DFT results

Q: What does DFT (PBE) give for ordered W0.5Mo0.5O2 (Cmmm) (at 8 GPa)?
A: The D(E) averaged from about 0.2 eV below to about 0.2 eV above EF is 0.295 states/eV per atom.

Q: What does PET-OMAD-S (machine-learned potential) give for Ca1 F2 (Pmc21) (+1.12% shear strain between [100] and [010])?
A: The energy relative to the unstrained structure is 0.116 meV atom⁻¹ and the τ is 0.230 GPa.

Q: What does PET-MAD-S 1.6 (machine-learned potential) give for Ba1 Cd4 La1 (F-43m)?
A: The heat of formation is -0.3 eV per atom.

Q: What does DFT (PBEsol) give for Al3 N1 P2 (P3m1)?
A: The elastic constant C44 is 41.76 GPa, the Hill-averaged Poisson ratio is 0.306, the empirical-model Hv is 6.875 GPa, the longitudinal sound speed in the polycrystalline material is 7.948 km/s, the aggregate shear-wave velocity VS is 4.202 km/s and the elastic Debye temperature θD is 545.6 K.